Calculated properties

| Compound | Case | Method | Remark | Result |
|---|---|---|---|---|
| bare RuAl(110) | Cl atom (bonded to Si; one of 2 alike) of intact adsorbed SiCl4, coverage 1.00 per nm² | RPBE ΔSCF on r²SCAN+rVV10 geometries | not checked against measurements; at best metastable, as a reacted form is lower; a charge-transfer final state, so the main line may lie higher | core-level Cl 2p3/2 binding-energy shift (relative to Cl bonded to Si in gaseous SiCl4, after adding the adsorbate-free surface's work function) -1.34 eV |
| Pt 6-atom cluster supported on TiN(111) with a complete NH layer occupying the next layer of N sites | lowest-energy non-flat-lying structure | r²SCAN+rVV10 | an idealized termination | shortest Pt-Pt distance within the cluster 2.49 Å; shortest distance to a surface N atom 2.15 Å; net Bader charge on the cluster 0.10 e; net Hirshfeld spin moment on the cluster 1.0 μB; adhesion energy against the free cluster frozen in this shape (positive if bound) 5.80 eV |